Computed values

compound, space group, case, method, lowest optical phonon at the zone centre (negative if imaginary) [cm⁻¹]
orthorhombic SrCaMgPAs, #36, at 0.5 GPa, DFT-HSE06, 82.91